Q: What does PBEsol+DMFT give for VNiSi in #156?
A: The largest local d moment surviving at long times in the paramagnet is 0.688 Bohr magnetons and the largest instantaneous d-shell magnetic moment is 2.035 Bohr magnetons.